| formula | system | method | lowest harmonic frequency [1/cm] |
|---|---|---|---|
| gaseous Al2(tmeda)(Me)6 | from the crystal with space group P21/c, 2 formula units per primitive cell | rev-vdW-DF2 | 12 |
| gaseous CuC5F3H9O5P, the monomer of Cu4(C3H9O3P)4(O2CCF3)4 (C3H9O3P has SMILES COP(OC)OC) | from the crystal with space group P-1, 2 formula units per primitive cell, an ordered model of a disordered crystal | rev-vdW-DF2 | 12 |
| gaseous Cu2(C10H21N2)2 (C10H21N2 has SMILES CCC(C)N=C(C)[N-]C(C)CC) | from the crystal with space group C2/c, 2 formula units per primitive cell, an ordered model of a disordered crystal | rev-vdW-DF2 | 2 |